DFT results

Zn$_2$HfO$_4$ in Fd-3m | r2SCAN | formation energy -2.4 eV/atom
Zr2GeN4 in Imma | r2SCAN | formation energy -1.2 eV/atom
Ba$_2$HgF$_6$ in Cmce | r2SCAN | formation energy -3.3 eV/atom
AlMo7O12 in R-3 | r²SCAN+U | formation energy -2.1 eV/atom
TiNi$_2$Si$_2$Bi in Pm | r2SCAN | formation energy -0.5 eV/atom
BAsO$_3$Se in P3$_1$ | r²SCAN+rVV10 | formation energy -1.6 eV/atom
Fe$_3$IrO$_6$ in R-3 | r2SCAN | formation energy -1.4 eV/atom
Ta$_6$ReAu in Pm-3 | r2SCAN | formation energy -0.2 eV/atom
TiMoCo2Ge2 in P-4m2 | r²SCAN+rVV10 | formation energy -0.4 eV/atom
Cr$_5$B in I-4m2 | r2SCAN | formation energy -0.1 eV/atom
NiPd$_2$F$_6$ in Pbca | r²SCAN+U+rVV10 | formation energy -1.7 eV/atom
MoBe$_2$C$_2$ in P6$_3$/mmc | r2SCAN | formation energy -0.2 eV/atom
Ba$_8$Mn$_4$Ta$_2$Sb$_2$O$_{23}$ in I-4m2 | r2SCAN | formation energy -2.7 eV/atom
Mn3MoN4 in I-43m | r2SCAN | formation energy -0.5 eV/atom
FeAlSb in P3m1 | r²SCAN+rVV10 | formation energy 0.0 eV/atom
ScBi$_3$As$_4$ in P4/mmm | r²SCAN+rVV10 | formation energy -0.2 eV/atom
BaCoTe3 in P6_3/mmc | r2SCAN | formation energy -0.7 eV/atom
RuIrO3 in P1 | r2SCAN | formation energy -0.9 eV/atom
Ca$_3$Hf$_2$Ge in P2$_1$/m | r2SCAN | formation energy -0.3 eV/atom
K$_2$AgO(NO$_3$) in Pca2$_1$ | r2SCAN | formation energy -0.9 eV/atom
La2Yb2Te5 in P21/m | r²SCAN+rVV10 | formation energy -1.8 eV/atom
NiCo2SnO6 in Pc | r²SCAN+U+rVV10 | formation energy -1.3 eV/atom
NbPt3Si in C2/m | r2SCAN | formation energy -0.6 eV/atom
Nd$_2$PdPb in Amm2 | r2SCAN | formation energy -0.8 eV/atom
Zn2Ru2O5 in C2/m | r2SCAN | formation energy -1.0 eV/atom
TaMoO$_4$ in P2/c | r2SCAN | formation energy -2.6 eV/atom
PtVO$_2$ in Cmc2$_1$ | r²SCAN+U | formation energy -1.8 eV/atom
GaHfN$_2$ in P6$_3$mc | r2SCAN | formation energy -0.9 eV/atom
Mo$_3$S$_7$ in Cm | r²SCAN+rVV10 | formation energy -0.9 eV/atom
TiIn2C in P4/nmm | r2SCAN | formation energy -0.5 eV/atom
Ni3ZrO5 in Pmma | r²SCAN+U | formation energy -2.0 eV/atom
La$_3$Au$_5$Si$_2$ in P4/mmm | r2SCAN | formation energy -0.6 eV/atom